First-principles data

formula; case; functional; remark; binding energy (positive if bound) relative to a free H atom and a free F atom (charge +2 before and after) [eV]; binding energy (positive if bound) relative to a free H atom and a free F atom (Fermi level at the VBM of amorphous InGaZnO4) [eV]; binding energy (positive if bound) relative to a free H atom and a free F atom (Fermi level at mid-gap of amorphous InGaZnO4) [eV]
V_O defect decorated with H and F in the vicinity of the a-SiO₂-on-a-InGaZnO₄ interface (structural model 2); 0.5 Å into the a-InGaZnO₄ from interface 1; HISS; "one site in one model; includes a wider rearrangement of the stack; a lower structure may be missing; not checked against measurements"; 8.37; 8.37; 8.37